Calculated properties

the second transition state in the aqueous cleavage of the Ga-As bond of GaCl2(H2O)-AsH2 (a cluster model of GaAs) by water, 3 further explicit waters, in pure water, hydrolysis; at this point: Ga-As breaks by ωB97M-V/SMD//B3LYP-D4 → Wiberg bond index of the Ga–As bond to the leaving group 0.55, intrinsic atomic orbital partial charge on the central gallium atom 0.91 e, IAO partial charge of the leaving arsenic atom 0.35 e
the gas-phase reaction Sb(OEt)3 + NH3 → Sb(NH2)(OEt)2 + EtOH by ωB97M(2)//PBE0-D3(BJ) (remark: not checked against measurements; the barrier from the reactants' complex may be much higher) → H_TS − ΣH(separated reactants) at 298 K, one step 76.8 kJ/mol
gas-phase ion-pair formation e⁻ + InCl2(dmp) → InCl2⁻ + dmp⁺ (rearranged) + e⁻, dmp: 3-dimethylaminopropyl by B2GP-PLYP-D3(BJ)//ωB97X-D3(BJ) (remark: not checked against measurements) → thermochemical threshold at 0 K 5.17 eV
a free-standing (100) film of 6 cation layers cut from antipolar orthorhombic (Pbca) HfO2, indexed on a 10.0 × 5.2 × 5.0 Å cell, with 3 H2O taken up on each face per 26 Å² cell by LDA on r2SCAN+rVV10 geometries (remark: the same calculation in r2SCAN+rVV10 missed its lab check) → surface energy σ (mean of both faces, relative to the crystal and free H2O at 0 K) -1.03 J/m2, total-energy change on adsorption per H2O added to the pristine slab (negative if stabilizing) -1.749 eV
acac(ads) → CH3CCHC(CH3)O(ads) + O(ads) on NiAl(110) with mixed Al/Ni termination, acac: acetylacetonate by rev-vdW-DF2 → C-O bond length in the transition state (breaking bond) 2.04 Å, rigid-slab imaginary frequency at the first-order saddle point, given as a positive number 286 1/cm, Bader charge on the adsorbate in the transition state (net) -2.27 e, zero-point energy correction to the forward activation energy -0.08 eV
bond scission of adsorbed SiI3OCH3 that gives CH3O* and SiI3* on the Si-terminated (10-12) surface of TaSi2 by RPBE//rev-vdW-DF2 (remark: not checked against measurements) → ΔE_rxn (species adsorbed separately) -0.85 eV
dimerized Si(100)-(2×1) with one terminal Si-F bond per dimer atom, etch step (*Si)2(*SiF)SiF + ClF(g) → (*Si)(*SiF)SiF2 + *SiCl (ClF breaking the Si-Si back bond), in-plane cell area of 1.18 nm² by transition-state theory on HSE06-D3(BJ)//r2SCAN+rVV10 (remark: r2SCAN+rVV10 missed its lab check on barriers; a lower path may exist) → log10 of the reaction rate per free site in s⁻¹ from the gas phase at 1 Torr and 25 °C -5.6, log10 of the reaction rate per free site in s⁻¹ from the gas phase at 1 Torr and 250 °C -2.0, log10 of the reaction rate per free site in s⁻¹ from the gas phase at 1 Torr and 600 °C 0.1, log10 of the rate constant in s⁻¹ for reaction from the adsorbed state at 25 °C 1.2, log10 of the rate constant in s⁻¹ for reaction from the adsorbed state at 250 °C 6.2
bare (0001) face of ruthenium, (cyclopentadienyl)trimethoxohafnium adsorbed on a full inhibitor layer of acetic acid (bound by AcOH → C2H3O2* + ½ H2; 7.6 per nm²), less one molecule per cell,, supercell area of 1.57 nm² by transition-state theory on optB88-vdW//r2SCAN+rVV10 (remark: not checked against measurements; with estimated vibrations) → Arrhenius activation energy of molecular desorption at 250 °C 0.85 eV, log10[k_des,mol (s⁻¹)] at 150 °C 8.2, log10[k_des,mol (s⁻¹)] at 250 °C 10.2, log10[k_des,mol (s⁻¹)] at 350 °C 11.5
low-density amorphous structure of InGaZnO4 at 4.75 grams per cubic centimetre, In atom (bonded to 5 O and 1 H; to 5 O without the defect; 2.21 Å from the defect) at interstitial H (charge -1; as H on metal; nearest metals Zn at 1.7 Å, In at 2.2 Å, In at 2.2 Å, Ga at 2.9 Å and In at 3.3 Å) by LAK on r2SCAN geometries (remark: such values missed their lab check, which had only other elements; a learned potential made the glass; usually not the lowest form at this charge; includes a lasting rearrangement of the glass) → ¹¹⁵In C_Q -224 MHz
cubic iridium (Fm-3m, No. 225), Ir vacancy at the energy maximum along the 1/6[11-2] slip on (111) by RPBE on r2SCAN geometries (remark: not checked against measurements) → segregation energy at the site closest to the fault plane (negative = bound) -0.128 eV
Ge DB backed by three Ge atoms near the Ge(001)/GeO2 interface, in the germanium, 1.5 Å away from interface 2 by HSE06 (remark: one site in one model; this method missed its lab check) → one third of the trace of the 73Ge hyperfine tensor A, atom with the most spin, charge state 0 -154.5 MHz
bare (111) face of copper, reaction [C2H5O]* + HfCp(NMe2)3 → NMe2* + [C2H5O]Hf(C5H5)(NMe2)2 (HfCp(NMe2)3 = (cyclopentadienyl)tris(dimethylamido)hafnium) at a full inhibitor layer of ethanol (bound by EtOH → C2H5O* + ½ H2; 4.7 per nm²), supercell area of 1.48 nm² by r2SCAN+rVV10 (remark: not checked against measurements; an unconfirmed saddle) → transition-state energy relative to the separated reactants 0.75 eV, activation energy from the adsorbed state 1.32 eV